Simulation summary

Task: estimate the DFT (PBEsol) result for KNaNpCl$_{6}$ (Cm).
Answer: highest spin magnetic moment among all atomic sites 3.156 μ_B

Q: What does r2SCAN+D3(BJ) give for α-tungsten hexachloride (+2.25% [1-100]/[11-20] shear strain) (remark: doubtful)?
A: The electron band mass is 1.12 m0.

Task: estimate the DFT (PBEsol) result for Pd$_{4}$Mg$_{3}$Al (P4/mmm) (P4/mmm site ordering, fraction of unlike pairs = 33%) (remark: doubtful).
Answer: E − E(Im-3m ordering) -7.389 meV per atom

Task: estimate the OFR2 result for Ti$_{3}$Sn (Pm-3m) (+1.12% [110]/[001] shear strain).
Answer: near-Fermi-level density of states (DOS, window half-width ≈ 0.2 eV) 1.319 states/eV per atom, strain energy 0.658 meV per atom and shear stress 1.082 GPa

Q: What does PET-OMat-S (machine-learned potential) give for Ag$_{8}$In$_{3}$Sn (R3m) (uniaxially strained by +2% along [0001])?
A: The strain energy is 1.913 meV per atom and the uniaxial stress (tension positive) is 1.443 GPa.

Q: What does r2SCAN meta-GGA give for In$_{3}$Al$_{4}$AsBi$_{6}$ (R3m)?
A: The ΔE$_{f}$ is -0.06 eV per atom.

Task: estimate the r2SCAN meta-GGA result for In$_{2}$Al$_{2}$NP$_{3}$ (Pmm2).
Answer: volume per atom 19.9 A^3/atom

Q: What does DFT (PBEsol) give for Rb2K2ZnP2 (R-3m)?
A: The electron band mass is 0.26 m0.

Q: What does DFT (PBEsol) give for Ca2Al2O5 (Ima2) (at 4 GPa)?
A: The calculated smallest direct gap is 3.701 eV.

Task: estimate the r2SCAN meta-GGA result for RuNi2Ge4 (R-3m).
Answer: mass per unit volume 8.087 g cm⁻³, ⟨d$_{NN}$⟩ 2.426 Å, lattice constant a 3.722 Å, c lattice constant 26.13 Å and average nearest-neighbor distance at the 8-coordinate Ru site 2.544 Å

Task: estimate the DFT (PBEsol) result for Ga6AlAsSb6 (R3m) (at 1 GPa).
Answer: near-Fermi-level density of states (DOS, window half-width ≈ 0.4 eV) 0.053 states/eV per atom

Q: What does DSH give for Na$_{2}$SeS (P6$_{3}$mc) ((10-10) biaxial strain, ε$_{∥}$ = +1.6%, ε$_{⊥}$ = 0)?
A: The calculated band-gap energy is 2.51 eV.

Task: estimate the PET-MAD-S 1.6 (machine-learned potential) result for In2BSbAs2 (Imm2) (+1% uniaxial strain along [100]).
Answer: strain energy 0.261 meV per atom and uniaxial stress (tension positive) 0.431 GPa

Task: estimate the r2SCAN+D3(BJ) result for C$_{26}$H$_{10}$N$_{4}$Se$_{4}$ (P-1) (remark: doubtful).
Answer: orientationally averaged effective hole mass (harmonic average) 1.889 m0

Q: What does r2SCAN0 give for SiH4 (C2/c) (at 4 GPa)?
A: The lowest photon energy hν with α ≥ 10 μm⁻¹ is 8.500 eV, the k at 589 nm is 0.000 and the k at 193 nm is 0.000.

Task: estimate the SevenNet-0 (machine-learned potential) result for Ti$_{6}$O (P-31c) (+2.4% biaxial strain parallel to (10-10)).
Answer: strain energy 8.185 meV per atom and direction-averaged in-plane stress σ$_{ip}$ (positive for tension) 3.648 GPa